Computed values

| Formula | Case | Method | Remark | Result |
|---|---|---|---|---|
| 3C-SiC | K at the C position (K_C), [defect] = 1×10²⁰ cm⁻³, q = +3, ignoring scattering from mobile carriers | r²SCAN + T-matrix and Boltzmann transport | this method missed its lab check on dopants that give free carriers; the defect's scattering is probably a little low | mean phonon-defect scattering rate τ⁻¹ at a frequency of 2 THz 1.2 ns⁻¹; mean phonon-defect scattering rate τ⁻¹ at a frequency of 3 THz 330 ns⁻¹; mean phonon-defect scattering rate τ⁻¹ at a frequency of 4 THz 35 ns⁻¹; mean phonon-defect scattering rate τ⁻¹ at a frequency of 6 THz 42 ns⁻¹; mean phonon-defect scattering rate τ⁻¹ at a frequency of 8 THz 140 ns⁻¹; mean phonon-defect scattering rate τ⁻¹ at a frequency of 12 THz 150 ns⁻¹ |
| cubic GaP | Co at the Ga position (Co_Ga), q = -1, S = 3/2, without phonon–carrier scattering, n_def = 1×10²⁰ cm⁻³ | PBEsol (partly with r²SCAN force constants) + T-matrix and Boltzmann transport | the same calculation in r2SCAN missed its lab check on dopants that give free carriers; the defect's scattering is probably a little low; leaves out scattering by the defect's spin or reorientation; the change in the bonds probably reaches beyond the atoms calculated | mean phonon-defect scattering rate τ⁻¹ at a frequency of 0.5 THz 0.0023 ns⁻¹; mean phonon-defect scattering rate τ⁻¹ at a frequency of 1 THz 0.043 ns⁻¹; mean phonon-defect scattering rate τ⁻¹ at a frequency of 1.5 THz 0.29 ns⁻¹; mean phonon-defect scattering rate τ⁻¹ at a frequency of 2 THz 1.7 ns⁻¹; mean phonon-defect scattering rate τ⁻¹ at a frequency of 3 THz 29 ns⁻¹ |